Computed values

Formula	Space group	System	Method	Remark	Result
Cu8SiSe6	Pmn21	-	the study of doping limits (r2SCAN, against HSE06's band edges)	-	n-type doping limit below the conduction-band bottom 1.00 eV
GeSiTe3	P-31m	-	r2SCAN+D4	-	barrier to sliding 1.29 meV/Å²; barrier to sliding, at the harder gap if there are two 1.29 meV/Å²
Be15CrS16	R3m	-	r2SCAN	-	volume 14.9 Å³ per atom
Mg5Au2Cd4	Pbam	-	r2SCAN	-	volume 20.1 Å³ per atom
AgIn3Sb2Te2	P-4m2	-	HSE06+D3	-	net moment 0.00 μB per atom
Fe64NiSi63 (iron nickel silicide)	Pm-3m	-	r2SCAN	-	volume 10.1 Å³ per atom
(211) Sr4Al6O12Se surface	I-43m	-	r2SCAN	-	surface energy 1.34 J/m²
TaGe (tantalum germanide)	Pnma	-	r2SCAN	-	volume 17.7 Å³ per atom
Sr5Sb3 (strontium antimonide)	P6_3/mcm	-	r2SCAN+rVV10	-	bulk modulus 34 GPa
Ge3Si	P-4m2	-	r2SCAN	-	shear modulus 60 GPa; Young's modulus 142 GPa
Ba2PrGaS5 (barium praseodymium gallium sulfide)	Fmmm	(011) facet	r2SCAN	-	surface energy 0.51 J/m²
Ba2PrRuO6	C2/m	-	r2SCAN+rVV10, without spin-orbit coupling, averaged at 300 K, over all directions	-	mean hole mass 3.72 mₑ
(010) double perovskite La2MgSnO6 surface	-	-	r2SCAN	-	surface energy 1.31 J/m²
(011) intermetallic NiPdSn2 surface	P2_1/m	slab: large	r2SCAN	-	adsorption energy of F by r2SCAN -0.654 eV
LuCuIn	P-62m	-	r2SCAN	-	net moment 0.00 μB per atom
ZnIn2SnSb4 (zinc indium tin antimonide)	I-42m	H_{i}	a hydrogen-like model (on r2SCAN's band mass)	a hydrogen-like estimate	defect's donor level, below the conduction-band bottom 0.00 eV; defect's deepest level, from the nearer band edge 0.00 eV